First-principles data

YHfZr2N4 (space group R3m) by Ziman's formula (on r²SCAN's electron-phonon coupling, with PBEsol's spin-orbit correction) -> temperature coefficient of the phonon-limited resistivity at room temperature 0.431 % per K
Ti3MoGa2(0001) slab (space group P-3m1) by PBEsol -> electron work function 3.6 eV